- Pb4ZrTi3O12 (space group I4mm): DFT (r2SCAN) minimum Ti–O interatomic distance 1.74 Å, minimum Zr–O interatomic distance 1.96 Å, minimum Pb–O interatomic distance 2.46 Å
- CuRe2O8 (space group P-1): r2SCAN+rVV10 minimum Re–O interatomic distance 1.70 Å, minimum Cu–O interatomic distance 1.93 Å
- orthorhombic Sr$_{2}$BN$_{2}$F (space group Pnma): DFT (r2SCAN) minimum B–N interatomic distance 1.33 Å, minimum Sr–F interatomic distance 2.48 Å
- hexagonal Ba$_{3}$NiSb$_{2}$O$_{9}$ (space group P6$_{3}$/mmc): r2SCAN+U minimum Sb–O interatomic distance 1.93 Å, minimum Ni–O interatomic distance 2.10 Å, minimum Ba–O interatomic distance 2.93 Å
- B1 NdP: DFT (r2SCAN) minimum Nd–P interatomic distance 2.95 Å
- YInTeSe (space group R3m): r2SCAN+rVV10 minimum Y–Se interatomic distance 2.84 Å, minimum Y–Te interatomic distance 3.12 Å, minimum In–Te interatomic distance 3.25 Å
- BaHfN2 (space group P4/nmm): DFT (r2SCAN) minimum Hf–N interatomic distance 1.98 Å, minimum Ba–N interatomic distance 2.77 Å
- cubic CaIn$_{2}$O$_{4}$ (calcium indium oxide) (space group Fd$\bar{3}$m): DFT (r2SCAN) minimum In–O interatomic distance 2.20 Å, minimum Ca–O interatomic distance 2.23 Å
- wurtzite-stannite Cu$_{2}$CdGeS$_{4}$ (space group Pmn2$_{1}$): DFT (r2SCAN) minimum Ge–S interatomic distance 2.24 Å, minimum Cu–S interatomic distance 2.29 Å, minimum Cd–S interatomic distance 2.54 Å
- Sr2CaMoO6 (space group P21/c): DFT (r2SCAN) minimum Mo–O interatomic distance 1.92 Å, minimum Ca–O interatomic distance 2.29 Å, minimum Sr–O interatomic distance 2.50 Å
- monoclinic SnVI$_{4}$ (tin vanadium iodide) (space group C2/m): r2SCAN+U+rVV10 minimum V–I interatomic distance 2.89 Å, minimum Sn–I interatomic distance 3.14 Å